Computed values

* LuN<sub>2</sub> (space group Fm-3m, #225), at the lattice parameters of NpN<sub>2</sub>: HSE06 (remark: doubtful) elastic constant C<sub>11</sub> -257.6 GPa
* CdSrSSe (space group R3m, #160): MACE-MPA-0 (machine-learned potential) elastic constant C<sub>11</sub> 65.18 GPa, elastic constant C<sub>12</sub> 50.53 GPa, elastic constant C<sub>13</sub> 31.45 GPa, elastic constant C<sub>33</sub> 80.79 GPa, elastic constant C<sub>44</sub> 10.54 GPa
* NbP6O12 (space group R-3): SevenNet-l3i5 (machine-learned potential) elastic constant C<sub>11</sub> -0.84 GPa, elastic constant C<sub>12</sub> 1.14 GPa, elastic constant C<sub>13</sub> -0.21 GPa, elastic constant C<sub>33</sub> 5.37 GPa, elastic constant C<sub>44</sub> 0.43 GPa
* Ga<sub>3</sub>Mn<sub>4</sub>Mg (space group R-3m, #166): PET-OMat-S (machine-learned potential) elastic constant C<sub>11</sub> 158.7 GPa, elastic constant C<sub>12</sub> 63.83 GPa, elastic constant C<sub>13</sub> 29.39 GPa, elastic constant C<sub>33</sub> 175.0 GPa, elastic constant C<sub>44</sub> 12.99 GPa
* Ag<sub>2</sub>AuMg<sub>3</sub> (space group P4/mmm, #123): EAM (force field) elastic constant C<sub>11</sub> 71.28 GPa, elastic constant C<sub>12</sub> 87.40 GPa, elastic constant C<sub>13</sub> 76.93 GPa, elastic constant C<sub>33</sub> 86.63 GPa, elastic constant C<sub>44</sub> 47.93 GPa
* SbB<sub>4</sub>N<sub>5</sub> (space group I-4, #82): PBEsol (remark: doubtful: the cell is unstable against strain in DFT) elastic constant C<sub>11</sub> -491.1 GPa, elastic constant C<sub>12</sub> 1116 GPa, elastic constant C<sub>13</sub> 189.5 GPa, elastic constant C<sub>33</sub> 461.8 GPa, elastic constant C<sub>44</sub> 34.74 GPa
* Ag3O2 (space group R-3m): MACE-MPA-0 (machine-learned potential) elastic constant C<sub>11</sub> 33.41 GPa, elastic constant C<sub>12</sub> 20.09 GPa, elastic constant C<sub>13</sub> 18.91 GPa, elastic constant C<sub>33</sub> 33.05 GPa, elastic constant C<sub>44</sub> -0.48 GPa
* strontium hexafluorotitanate (space group R-3m, #166): MACE-MPA-0 (machine-learned potential) elastic constant C<sub>11</sub> 56.24 GPa, elastic constant C<sub>12</sub> 71.49 GPa, elastic constant C<sub>13</sub> 32.93 GPa, elastic constant C<sub>33</sub> 85.15 GPa, elastic constant C<sub>44</sub> 12.81 GPa